Simulation summary

r2SCAN+SOC run on Ga3AsS3 (Cm), holes finished: highest power factor over relaxation time (300 K) = 12 ×10¹⁰ W/(m K² s), highest power factor over relaxation time (600 K) = 24 ×10¹⁰ W/(m K² s), highest power factor over relaxation time (900 K) = 32 ×10¹⁰ W/(m K² s)
HSE06+SOC run on Ba3P6O6N8 (P-3, trigonal), n-type carriers finished: highest power factor over relaxation time (300 K) = 15 ×10¹⁰ W/(m K² s), highest power factor over relaxation time (600 K) = 23 ×10¹⁰ W/(m K² s), highest power factor over relaxation time (900 K) = 25 ×10¹⁰ W/(m K² s)
HSE06+SOC run on Ag2Al2TeS3 (C2), electrons finished: highest power factor over relaxation time (300 K) = 1.9 ×10¹⁰ W/(m K² s), highest power factor over relaxation time (600 K) = 5.3 ×10¹⁰ W/(m K² s), highest power factor over relaxation time (900 K) = 9.5 ×10¹⁰ W/(m K² s)
r2SCAN+SOC run on KMg(NH)(NH2) (Pnma, orthorhombic), holes finished: highest power factor over relaxation time (300 K) = 18 ×10¹⁰ W/(m K² s), highest power factor over relaxation time (600 K) = 23 ×10¹⁰ W/(m K² s), highest power factor over relaxation time (900 K) = 25 ×10¹⁰ W/(m K² s)